Simulation summary

Compound & Symmetry & System & Theory & N(E) within ~0.4 eV of EF [states/eV per atom] \\
\hline
ZrPt2Ag & I4/mmm, No. 139 & Ga_Pt, 1 in every 16 substituted & r²SCAN+SOC & 0.367 \\